Simulation summary

crystal & system & theory & remark & ¹⁷O QCC (C_Q) [MHz] \\
\hline
amorphous In-Ga-Zn oxide (In:Ga:Zn = 1:2:1) & O atom (bonded to 3 Ga and 1 Zn; to 3 Ga without the defect; 3.24 Å from the defect) at an O vacancy (charge 0; the missing O was bonded to 1 In and 2 Ga; nearest metals Ga at 1.6 Å, In at 1.9 Å, Ga at 2.4 Å, Zn at 2.8 Å and In at 3.6 Å) & LAK on r2SCAN geometries & such values missed their lab check; a learned potential made the glass & 4.64 \\